DFT results

At the HSE06 at r2SCAN's lattice level, a nitrogen interstitial in GaN (charge +1, Cs symmetry, local vibrational mode: the 2nd highest of 2, in a phonon gap) (remark: its lab check passed, but had no case like this) shows a wave number within the harmonic approximation of 401 cm^-1.